* film of Rh2Si on InGaAs2 (001): r²SCAN with HSE06 band edges (remark: this method failed a lab check: a barrier's change between two contacts on one III–V crystal; this method failed a lab check: a barrier's change between two nitrides or other such compounds on Si or Ge) electron barrier -0.02 eV, hole barrier 0.54 eV
* Fm-3m SrS(100) on P2/c ZnWO4(010): r²SCAN+rVV10 with HSE06 band edges valence offset (film less substrate) 2.05 eV, conduction offset (film less substrate) 1.12 eV
* crystalline Cu3Ni/a-Al2O3 interface, with 4.5 O/nm² at the interface: DFT-r2SCAN (remark: a learned potential made the glass) work function of the parted electrode 6.141 eV, unrelaxed work of separation 2.083 J/m²
* OsAs2 (010) (Pnnm) deposited on MgB7 (001) (Imma): r²SCAN+rVV10 with HSE06 band edges valence offset (film less substrate) 0.02 eV, conduction offset (film less substrate) -0.88 eV
* Hg0.5Zn0.375Mg0.125S/Zn0.5625Mg0.4375S on GaAs(001): HSE06+SOC electron barrier from the first layer into the second 1.418 eV, hole barrier from the first layer into the second 0.468 eV, computed first layer's gap 1.692 eV, computed second layer's gap 3.578 eV
* Pt2Te3 (0001) (R-3m)/YCuS2 (001) (Pnma) interface: r²SCAN+rVV10 (remark: this method failed a lab check: work of separation) work of separation 0.36 J/m²
* film of Sn on CdS (10-10): r²SCAN with HSE06 band edges (remark: this method failed a lab check: a barrier's change between two contacts on one III–V crystal; this method failed a lab check: a barrier's change between two nitrides or other such compounds on Si or Ge) electron barrier -0.06 eV, hole barrier 2.22 eV
* film of TiRh3 on AlGaN2 (000-1): DFT-r2SCAN interface energy 1.55 J/m²
* NdGa2 (10-12) (P6/mmm)/Ga2AsP (100) (P-4m2) [zincblende (110)] interface: r²SCAN+rVV10 shortest distance across 2.41 Å, interface dipole -1.92 eV
* Bi2MgO6 (110) (P4_2/mnm) deposited on GaAs (110) (F-43m): r²SCAN+rVV10 with HSE06 band edges valence offset (film less substrate) -1.47 eV, conduction offset (film less substrate) -1.70 eV
* ZnSe (100) (F-43m) deposited on AlInP2 (001) (P-4m2) [zincblende (100)], lattice match 4: r²SCAN+rVV10 with HSE06 band edges (remark: not checked against measurements) valence offset (film less substrate) 0.10 eV, conduction offset (film less substrate) 0.25 eV
* film of a-GaO1.09N0.27 on Ge: r²SCAN with hybrid band edges (remark: a learned potential made the glass; this method failed its lab check) electron barrier 0.213 eV, hole barrier 2.801 eV